Within HSE06 on r²SCAN geometries, an In atom (bonded to 5 O; 3.20 Å from the defect) at an O vacancy holding one H (charge +1; as H on metal; the missing O was bonded to 4 In; nearest metals In at 2.0 Å, In at 2.4 Å, In at 2.5 Å, In at 2.6 Å and In at 3.2 Å) in a-In-Ga-O (cation ratio In:Ga = 3:1) (remark: such values missed their lab check, which had only other elements; a learned potential made the glass) is found to have a quadrupole coupling C_Q of ¹¹⁵In of 199 MHz.
F on O's site in α-Al2O3 (space group R-3c) (charge -1, F relaxed off the site, like an interstitial beside a vacancy, no free-carrier scattering, 1e20 defects/cm³, 300 K, relaxation-time approximation) was studied in r²SCAN + T-matrix and Boltzmann transport (remark: this method missed its lab check on dopants that give free carriers; the defect's scattering is probably a little low), where its phonon frequency (below which 50% of the heat is carried) equals 5.0 THz and its phonon mean free path (below which 50% of the heat is carried) equals 33 nm.
Within DD-RSH-CAM, an interstitial cobalt atom (Co_i) in c-boron nitride (remark: a lower state may be missing; this method missed its lab check) is found to have a lowest stable charge of -1 e.
Within PBE0-D3(BJ) on r²SCAN+rVV10 geometries, the reaction Hf-N + NH3 → Hf-NH2 + H-N of one molecule with one Hf-N bond in amorphous Hf2Si2O5N2 (at one 2.06 Å bond picked for a low transition state, with the attacked Hf bonded to 3 O and 2 N, and the leaving N to 4 Hf at angles of 94°, 103° and 136° to the bond) (remark: a learned potential made the glass; the attacked bond doesn't fully break) is found to have a calculated gap of the cell at Γ (at the transition state) of 5.06 eV and a calculated gap of the cell at Γ (in the product) of 5.09 eV.
Substitutional phosphorus on the oxygen site (PO) in C-type dysprosium(III) oxide was studied in G0W0 from r²SCAN + r²SCAN relaxation energies (remark: the host's gap may be too narrow; not converged with the cell's size; not checked against measurements; 4f levels left out), where its transition level above valence band (+1/-1) equals 3.63 eV.
the gas-phase ion-pair formation e⁻ + TiPhCl3 → TiCl3⁻ + Ph⁺ + e⁻ was studied in ωB97M-V//ωB97X-D3(BJ) (remark: not checked against measurements; far from the other functionals), where its thermochemical threshold energy at 0 K equals 8.39 eV.
Within transition-state theory on HSE06-D3(BJ)//r²SCAN+rVV10, the reaction C4H9O2* + H2O → C4H10O2 + OH* at a full inhibitor layer of butanal (bound by butanal + H* → C4H9O*; 3.0 per nm²) on hydroxylated monoclinic ZrO2 (-111) surface with a bridging OH density of 4.5 nm⁻² (lateral cell area 1.33 nm², under 10 Pa of gas) (remark: r2SCAN+rVV10 missed its lab check on layers' densities and losses; a higher saddle may lie on the way) is found to have a Arrhenius activation energy of the reaction from the adsorbed state (250 °C) of 1.25 eV, a log10 of the rate constant of the reaction from the adsorbed state in s⁻¹ (250 °C) of 0.4, a log10 of the reverse rate constant in s⁻¹ (250 °C) of 10.4 and a log10 of the reaction probability per collision (250 °C) of -11.2.
Within LDA, antipolar orthorhombic (Pbca) ZrO2 with Al on 3.12% of the cation sites and F on 1.56% of the anion sites (stress-free, one quasi-random Zr31AlO63F cell) (remark: not checked against measurements) is found to have a shortest edge of the pseudocubic cell of 4.979 Å, a middle edge of the pseudocubic cell of 5.025 Å and a longest edge of the pseudocubic cell of 5.202 Å.
Within r²SCAN+rVV10, wurtzite GaN with 16.7% In on the cation sublattice (film orientation (0001), 0% biaxial strain, Ga40In8N48 simulation cell, one quasi-random structure) is found to have a mean Bader charge of Ga of 1.66 e, a mean Bader charge of In of 1.57 e and a mean Bader charge of N of -1.65 e.
Within r²SCAN, an O atom (bonded to 2 In and 1 Ga; 3.07 Å from the defect) at an O vacancy (charge +2; the missing O was bonded to 2 In, 1 Ga and 1 Zn; nearest metals Zn at 2.5 Å, In at 2.5 Å, Ga at 2.7 Å, In at 2.8 Å and Zn at 3.1 Å) in amorphous-phase InGaZnO4 (remark: not checked against measurements; a learned potential made the glass; without the cell's charged background, about 0.2 eV higher per unit of positive charge; with the core hole its sign may differ) is found to have an initial-state O 1s binding-energy shift (relative to its element's mean in the defect-free film) of 0.09 eV and an initial-state O 1s binding-energy shift (relative to the same atom without the defect) of 0.19 eV.
the activated complex for hydrogen diffusion into the (111) face of rhodium (the most weakly bound atom of an adsorbed layer of 10.6 H atoms/nm² (6 per cell), with the others left on the surface, between its most stable site up to 2.15 Å deep and that 2.15 to 4.3 Å deep) was studied in rev-vdW-DF2, where its vibrational frequency of H in the fixed host (lower of two modes across the path) equals 1606 cm⁻¹ and its vibrational frequency of H in the fixed host (higher of two modes across the path) equals 1622 cm⁻¹.
Randomly located carbon vacancy defects (V_C) in tantalum monocarbide (TaC) (space group No. 225) (5.8 defects per 100 lattice sites, i.e. 12% of the C sublattice) was studied in PBEsol, where its shortest distance from C to the nearest C equals 3.08 Å, its shortest distance from C to the nearest Ta equals 2.11 Å and its shortest distance from Ta to the nearest Ta equals 3.01 Å.
MoCl5 adsorbed on a full inhibitor layer of 2,2,6,6-tetramethyl-3,5-heptanedione (enol) (bound by Hthd + NH2* → C11H19O2* + NH3; 1.7 per nm²) on a-Si3N4 slab terminated by NH2 (4.3 nm⁻²) and NH (4.3 nm⁻²) (lateral cell area 1.16 nm², under 10 Pa of gas) was studied in transition-state theory on optB88-vdW//r²SCAN+rVV10 (remark: not checked against measurements; its electronic state is in doubt; one patch of a glass that a learned potential made; the slab has a lower form; with estimated vibrations), where its log10 of the equilibrium fractional coverage by the intact molecule, ignoring reactions (400 °C) equals -6.3.
An iron–vacancy defect pair (FeGa–VN) in gallium(III) nitride (GaN) (charge +1, spin 5/2, about Cs symmetry, nucleus: Ga with 4 N at 1.94 to 1.95 Å, 3.19 Å from the atom with the most spin, mean of 2 alike) was studied in DD-PBE0 on HSE06 geometries, where its net spin on the atom (in its Voronoi cell) equals 0.013 electrons.
The ligand transfer F* + SiCl2(CH3)2 → Cl* + SiFCl(CH3)2, which hands Cl to a top Si atom (originally bonded to 3 O and 1 F) on α-cristobalite SiO2(101) with an F coverage of 4.9 nm⁻² (lateral cell area of 1.63 nm²) was studied in r²SCAN+rVV10, where its length of the new Cl-Si bond in the product equals 2.01 Å.
Within r²SCAN+rVV10, the reaction Si-CH3 + HF → Si-F + CH4 of one molecule with one Si-CH3 bond in methyl-terminated OSG (SiCOH) with Me/Si ≈ 0.67 (Si27C18O45H54 cell) (at the transition state for a single 1.83 Å bond selected for its low TS energy, attacked Si coordinated by 3 O and 1 C, leaving C by 3 H and 1 Si at 110°, 111° and 113° to that bond) (remark: the glass is a bond-switching model) is found to have an imaginary wavenumber with the rest of the glass held still of 737 cm-1, a distance from the attacked Si to the leaving C of 2.07 Å, a distance from the attacked Si to the molecule's F of 1.92 Å, a distance from the molecule's F to the transferred H of 1.22 Å and a distance from the leaving C to the transferred H of 1.31 Å.